Within HSE06 ΔSCF on r²SCAN+rVV10 geometries, a surface Al atom (bonded to 2 O and F, and to C of the adsorbate; 0.9 Å below the adsorbate-free surface's top heavy atom) beside reacted AlMe3 (split into C2H6Al (on F) and CH3 (on Al)) on non-crystalline Al2O3 carrying 7.2 fluorine atoms per nm² of surface (coverage 0.90 per nm²) (remark: its lab check passed, but had no case like this; one small patch, and a learned potential made the glass; the surface is metastable, as it has a lower form; its calibration, in a metal, may not carry over; other products may be lower) is found to have a BE(Al 2p3/2) relative to E_vac of the surface prior to adsorption (single-line experimental calibration) of 80.71 eV. Within RPBE ΔSCF on r²SCAN+rVV10 geometries, a surface Al atom (bonded to 6 Ni and 3 Al, and to Cl of the adsorbate; 0.1 Å above the adsorbate-free surface's top heavy atom; one of 4 alike) beside intact adsorbed SnCl4 on bare, unpassivated (110) NiAl (coverage 1.08 per nm²) (remark: its lab check passed, but had no case like this; partly dissociated, with a bond stretched by over 18%; its calibration, in a metal, may not carry over; at best metastable, as a reacted form is lower) is found to have an E_B(Al 2p3/2) (E_F = 0, calibrated to one experimental line) of 72.80 eV. A surface Al atom (bonded to 3 N, and to O of the adsorbate; 0.1 Å below the adsorbate-free surface's top heavy atom) beside intact adsorbed MeOH on bare, unpassivated (10-10) AlN (coverage 1.08 per nm²) was studied in PBEsol ΔSCF on r²SCAN+rVV10 geometries (remark: its lab check passed, but had no case like this; its calibration, in a metal, may not carry over; at best metastable, as a reacted form is lower), where its BE(Al 2p3/2) relative to E_vac of the surface prior to adsorption (single-line experimental calibration) equals 78.09 eV. Within r²SCAN ΔSCF on r²SCAN+rVV10 geometries, an Al atom (bonded to C and 2 Cl, and to O of the surface) of intact adsorbed AlMeCl2 on hydroxylated α-cristobalite SiO2(101) (single silanols, 4.9 OH/nm²) (coverage 0.61 per nm²) (remark: its lab check passed, but had no case like this; its calibration, in a metal, may not carry over) is found to have a BE(Al 2p3/2) relative to E_vac of the surface prior to adsorption (single-line experimental calibration) of 80.23 eV. An Al atom (in C4H10AlO; bonded to O and C, and to Co of the surface) of reacted AlMe2(OiPr) (split into C4H10AlO (on Co and Si) and CH3 (on Si)) on pristine CoSi2(111) terminated by a complete Si–Co–Si triple layer (coverage 0.91 per nm²) was studied in r²SCAN ΔSCF on r²SCAN+rVV10 geometries (remark: its lab check passed, but had no case like this; its calibration, in a metal, may not carry over; other products may be lower), where its E_B(Al 2p3/2) (E_F = 0, calibrated to one experimental line) equals 73.27 eV. Within RPBE ΔSCF on r²SCAN+rVV10 geometries, a surface Al atom (bonded to 6 Ru and 3 Al, and to Cl of the adsorbate; level with the adsorbate-free surface's top heavy atom) beside reacted WOCl4 (split into Cl3OW (on Al and Ru) and Cl (on Al and Ru)) on bare, unpassivated (110) RuAl (coverage 1.00 per nm²) (remark: its lab check passed, but had no case like this; its calibration, in a metal, may not carry over; other products may be lower) is found to have an E_B(Al 2p3/2) (E_F = 0, calibrated to one experimental line) of 72.26 eV. A surface Al atom (bonded to 9 Al, and to C of the adsorbate; 0.1 Å above the adsorbate-free surface's top heavy atom; one of 3 alike) beside reacted CF2 (split into CF (on Al) and F (on Al)) on adsorbate-free Al(111) (coverage 0.91 per nm²) was studied in PBEsol ΔSCF on r²SCAN+rVV10 geometries (remark: its lab check passed, but had no case like this; other products may be lower), where its E_B(Al 2p3/2) (E_F = 0, calibrated to one experimental line) equals 72.57 eV and its Al 2p3/2 binding energy shift relative to the substrate peak equals -0.08 eV. Within HSE06 ΔSCF on r²SCAN+rVV10 geometries, an Al atom (bonded to 3 C) of gaseous trimethylaluminium (AlMe3) (isolated molecule) (remark: its lab check passed, but lacked some of these elements; its calibration, in a metal, may not carry over) is found to have an Al 2p3/2 core ionization energy (vacuum-level reference, calibrated using one measured peak) of 79.30 eV. Within RPBE ΔSCF on r²SCAN+rVV10 geometries, an Al atom (in Al2Cl5; bonded to 3 Cl, and to 3 Cu of the surface; one of 2 alike) of reacted Al2Cl6 (split into Al2Cl5 (on Cu) and Cl (on Cu)) on adsorbate-free Cu(111) (coverage 1.14 per nm²) (remark: its lab check passed, but had no case like this; its calibration, in a metal, may not carry over; other products may be lower) is found to have an E_B(Al 2p3/2) (E_F = 0, calibrated to one experimental line) of 74.05 eV. An Al atom (in CH3AlCl; bonded to C and Cl, and to Cl of the surface) of reacted AlMe2Cl (split into CH3AlCl2 (with Cl from the slab, with no bond to the surface) and CH3 (on Si)) on Si(100)-(2×1) with two Cl atoms per dimer, one at each end (coverage 0.85 per nm²) was studied in r²SCAN ΔSCF on r²SCAN+rVV10 geometries (remark: its lab check passed, but had no case like this; its calibration, in a metal, may not carry over; other products may be lower), where its BE(Al 2p3/2) relative to E_vac of the surface prior to adsorption (single-line experimental calibration) equals 80.30 eV. An Al atom (in C2H6Al; bonded to 2 C, and to 2 O of the surface) of reacted AlMe3 (split into C2H6Al (on O and Zn) and CH3 (on In)) on pristine surface of amorphous InGaZnO4 (coverage 0.86 per nm²) was studied in HSE06 ΔSCF on r²SCAN+rVV10 geometries (remark: its lab check passed, but had no case like this; one small patch, and a learned potential made the glass; its calibration, in a metal, may not carry over; other products may be lower), where its BE(Al 2p3/2) relative to E_vac of the surface prior to adsorption (single-line experimental calibration) equals 79.35 eV. Within r²SCAN ΔSCF on r²SCAN+rVV10 geometries, an Al atom (bonded to 2 C and Cl, and to N of the surface) of intact adsorbed AlMe2Cl on bare (0001)-oriented β-Si3N4 surface (coverage 0.67 per nm²) (remark: its lab check passed, but had no case like this; the surface is metastable, as it has a lower form; its calibration, in a metal, may not carry over; at best metastable, as a reacted form is lower) is found to have a BE(Al 2p3/2) relative to E_vac of the surface prior to adsorption (single-line experimental calibration) of 81.04 eV.